Compound	Case	Method	Remark	Position of the 0/-1 defect level above the bixbyite In2O3 valence band maximum [eV]	Position of the -1/-2 defect level above the bixbyite In2O3 valence band maximum [eV]	Position of the -2/-3 defect level above the bixbyite In2O3 valence band maximum [eV]
In vacancy in the near-interface region of amorphous Al2O3 on (001)-oriented bixbyite In2O3	3.7 Å past interface 1 into the bixbyite In2O3	HISS	one site in one model; a metastable level in HSE06; the same calculation in HSE06 missed its lab check	2.67	1.94	2.33